DFT results

vdW-DF-C09 run on orthorhombic PZT 50/50 (No. 38), uniaxial [100] strain of +1% finished: computed direct band gap = 2.193 eV
B3LYP run on orthorhombic HfTi2SiO8 (No. 47) finished: computed direct band gap = 3.142 eV
PBE0@PBE run on Cd2ZnTe3 (Cmc21), +2% biaxial strain in the (010) plane finished: computed direct band gap = 2.088 eV
HSEsol run on cubic calcium titanium oxide (No. 221) finished: computed direct band gap = 3.778 eV [experimental value: CaTiO3 (orthorhombic perovskite, Pnma): smallest direct gap = 3.5 eV (Gamma-Gamma, approximate)]
HSEsol run on tetragonal GeSi9 (No. 82) finished: computed direct band gap = 1.781 eV
DFT-PBE run on monoclinic LaYNb2O8 (No. 5), uniaxial [010] strain of -1.5% finished: computed direct band gap = 3.808 eV
PBE0 run on orthorhombic Sc2PbS4 (No. 62), (001)-plane biaxial strain: -1.2% finished: computed direct band gap = 3.331 eV
PBE+D3(BJ) run on Zr2S3Se (P-3m1) finished: computed direct band gap = 1.013 eV
DFT-r2SCAN run on Ge2SbGaSe5 (P3m1) (remark: doubtful: the gap is so narrow that the bands may be crossed or inverted) finished: computed direct band gap = 0.469 eV
DFT-PBEsol run on orthorhombic lithium tantalate (No. 63), (100)-plane biaxial strain: -1% finished: computed direct band gap = 3.762 eV [experimental value: unstrained LiTaO3 (R3c): smallest direct gap = 4.9 eV (298 K)]
DFT-r2SCAN run on monoclinic In4GaAlP6 (No. 8) finished: computed direct band gap = 1.498 eV
DFT-PBEsol run on La2ScGaO6 (Fm-3m) finished: computed direct band gap = 3.127 eV
HSEsol run on Be3CdO4 (Amm2) finished: computed direct band gap = 3.735 eV
HSE03 run on tetragonal niobium dioxide (No. 88), (001)-plane biaxial strain: +1.5% finished: computed direct band gap = 1.302 eV
DFT-HSE06 run on Ag2BiAsS4 (C2/m) finished: computed direct band gap = 0.938 eV
DFT-r2SCAN run on tetragonal lutetium tantalate (No. 115), pressure: 4 GPa finished: computed direct band gap = 3.366 eV
HSEsol run on monoclinic TaNb2VO10 (No. 6), uniaxial [010] strain of +2% finished: computed direct band gap = 3.112 eV
GFN1-xTB (tight binding) run on monoclinic SnSi3Ge4 (No. 8) (remark: doubtful: the gap is so narrow that the bands may be crossed or inverted) finished: computed direct band gap = 0.204 eV
DFT-PBE run on ScAlO3 (R32), +1.2% uniaxial strain along [0001] finished: computed direct band gap = 4.517 eV
HSE06@PBE run on K6MgTe4 (P63mc) finished: computed direct band gap = 2.648 eV
DFT-PBEsol run on γ-Y2Si2O7 (P21/c), -2.25% biaxial strain in the (001) plane finished: computed direct band gap = 5.113 eV
GW (G0W0 from PBE) run on WMo3S3Te5 (Pm) finished: computed direct band gap = 1.324 eV
DFT-PBEsol run on cubic KSrZrNbO6 (No. 216) finished: computed direct band gap = 2.351 eV
HSE06@PBE run on BN, sheet finished: computed direct band gap = 6.173 eV